{"formula": "monoclinic ZnMn₂O₃", "sg": "Cc", "xc": "DFT (r2SCAN)", "maximum local magnetic moment [μB]": 3.89, "saturation magnetization [T]": 0.00, "lowest energy among non-FM spin configurations, referenced to FM [meV per magnetic atom]": -157}
{"formula": "monoclinic K₂CuPd₂O₄", "sg": "Cm", "xc": "DFT (r2SCAN)", "maximum local magnetic moment [μB]": 0.56, "saturation magnetization [T]": 0.00, "lowest energy among non-FM spin configurations, referenced to FM [meV per magnetic atom]": -3}
{"formula": "tetragonal ScTiGe", "sg": "P4/nmm", "xc": "DFT (r2SCAN)", "maximum local magnetic moment [μB]": 0.67, "saturation magnetization [T]": 0.11, "abs((N_↑ − N_↓)/(N_↑ + N_↓)) at EF [%]": 33}
{"formula": "tetragonal ThVO₄", "sg": "I4₁/amd", "xc": "DFT (r2SCAN)", "maximum local magnetic moment [μB]": 0.70, "saturation magnetization [T]": 0.00, "lowest energy among non-FM spin configurations, referenced to FM [meV per magnetic atom]": -5}
{"formula": "orthorhombic CaCo₂O₄", "sg": "Cmcm", "xc": "r2SCAN+U", "maximum local magnetic moment [μB]": 2.90, "saturation magnetization [T]": 0.00, "lowest energy among non-FM spin configurations, referenced to FM [meV per magnetic atom]": -139}
{"formula": "tetragonal Eu₂IBrF₂", "sg": "P4/nmm", "xc": "r2SCAN+rVV10", "remark": "the magnetic order is undecided", "maximum local magnetic moment [μB]": 6.77, "saturation magnetization [T]": 0.00, "lowest energy among non-FM spin configurations, referenced to FM [meV per magnetic atom]": 0.0}
{"formula": "Be4Cr3N7", "sg": "R3", "xc": "DFT (r2SCAN)", "maximum local magnetic moment [μB]": 1.40, "saturation magnetization [T]": 0.47, "abs((N_↑ − N_↓)/(N_↑ + N_↓)) at EF [%]": 100, "lowest energy among non-FM spin configurations, referenced to FM [meV per magnetic atom]": 45}
{"formula": "tetragonal ZrMnPO", "sg": "P4/nmm", "xc": "r2SCAN+rVV10", "maximum local magnetic moment [μB]": 2.89, "saturation magnetization [T]": 0.00, "abs((N_↑ − N_↓)/(N_↑ + N_↓)) at EF [%]": 0.0, "lowest energy among non-FM spin configurations, referenced to FM [meV per magnetic atom]": -34}
{"formula": "monoclinic AgUOsO₆", "sg": "P2₁", "xc": "r2SCAN+U", "maximum local magnetic moment [μB]": 1.13, "saturation magnetization [T]": 0.00, "lowest energy among non-FM spin configurations, referenced to FM [meV per magnetic atom]": -88}
{"formula": "orthorhombic FeAlTiO₅", "sg": "Cmc2₁", "xc": "r2SCAN+U", "maximum local magnetic moment [μB]": 3.88, "saturation magnetization [T]": 0.00, "lowest energy among non-FM spin configurations, referenced to FM [meV per magnetic atom]": -95}
{"formula": "tetragonal EuBeSiO₄", "sg": "I4̄", "xc": "r2SCAN+rVV10", "maximum local magnetic moment [μB]": 6.76, "saturation magnetization [T]": 0.95, "lowest energy among non-FM spin configurations, referenced to FM [meV per magnetic atom]": 1.3}
{"formula": "orthorhombic ZrFeCo", "sg": "Imma", "xc": "DFT (r2SCAN)", "maximum local magnetic moment [μB]": 2.56, "saturation magnetization [T]": 0.75, "abs((N_↑ − N_↓)/(N_↑ + N_↓)) at EF [%]": 14, "lowest energy among non-FM spin configurations, referenced to FM [meV per magnetic atom]": 35}
{"formula": "hexagonal CaNpF₆", "sg": "P6̄m2", "xc": "r2SCAN+rVV10", "remark": "the magnetic order is undecided", "maximum local magnetic moment [μB]": 2.54, "saturation magnetization [T]": 0.36, "lowest energy among non-FM spin configurations, referenced to FM [meV per magnetic atom]": 0.0}
{"formula": "monoclinic Ag₃NiF₆", "sg": "P2₁/c", "xc": "r2SCAN+U", "maximum local magnetic moment [μB]": 1.68, "saturation magnetization [T]": 0.09, "lowest energy among non-FM spin configurations, referenced to FM [meV per magnetic atom]": 2}
{"formula": "orthorhombic Cs₂V₂HCl₅", "sg": "Amm2", "xc": "r2SCAN+U+rVV10", "maximum local magnetic moment [μB]": 1.95, "saturation magnetization [T]": 0.00}
{"formula": "orthorhombic Ca₅Ni₂O₈", "sg": "Immm", "xc": "r2SCAN+U", "maximum local magnetic moment [μB]": 1.72, "saturation magnetization [T]": 0.00, "lowest energy among non-FM spin configurations, referenced to FM [meV per magnetic atom]": -1}
{"formula": "cubic Fe₅Ir₃", "sg": "Im3̄m", "xc": "DFT (r2SCAN)", "maximum local magnetic moment [μB]": 3.26, "saturation magnetization [T]": 2.03, "abs((N_↑ − N_↓)/(N_↑ + N_↓)) at EF [%]": 43, "lowest energy among non-FM spin configurations, referenced to FM [meV per magnetic atom]": 59}
{"formula": "tetragonal SrCoRhSi₂", "sg": "P4/nmm", "xc": "DFT (r2SCAN)", "maximum local magnetic moment [μB]": 0.52, "saturation magnetization [T]": 0.05, "abs((N_↑ − N_↓)/(N_↑ + N_↓)) at EF [%]": 20, "lowest energy among non-FM spin configurations, referenced to FM [meV per magnetic atom]": 0.0}
{"formula": "cubic double perovskite Sr₂CrWO₆", "xc": "DFT (r2SCAN)", "maximum local magnetic moment [μB]": 2.15, "saturation magnetization [T]": 0.19, "abs((N_↑ − N_↓)/(N_↑ + N_↓)) at EF [%]": 100, "lowest energy among non-FM spin configurations, referenced to FM [meV per magnetic atom]": 234}
{"formula": "GdLu3S6", "sg": "R3", "xc": "DFT (PBE)", "maximum local magnetic moment [μB]": 6.88, "saturation magnetization [T]": 0.33, "lowest energy among non-FM spin configurations, referenced to FM [meV per magnetic atom]": 0.0}
{"formula": "Mn2Be4C3", "sg": "P-3m1", "xc": "r2SCAN+rVV10", "maximum local magnetic moment [μB]": 3.09, "saturation magnetization [T]": 0.00, "abs((N_↑ − N_↓)/(N_↑ + N_↓)) at EF [%]": 0.0, "lowest energy among non-FM spin configurations, referenced to FM [meV per magnetic atom]": -271}
{"formula": "orthorhombic MnCl₂·H₂O", "sg": "Pnma", "xc": "r2SCAN+rVV10", "remark": "the magnetic order is undecided", "maximum local magnetic moment [μB]": 4.13, "saturation magnetization [T]": 0.00, "lowest energy among non-FM spin configurations, referenced to FM [meV per magnetic atom]": -1}
{"formula": "rhombohedral MnSc₂GaO₆", "sg": "R3m", "xc": "DFT (r2SCAN)", "maximum local magnetic moment [μB]": 3.06, "saturation magnetization [T]": 0.00}
{"formula": "Cu2VO4", "sg": "I41/amd", "xc": "DFT (r2SCAN)", "remark": "the magnetic order is undecided", "maximum local magnetic moment [μB]": 0.39, "saturation magnetization [T]": 0.00, "abs((N_↑ − N_↓)/(N_↑ + N_↓)) at EF [%]": 0.0}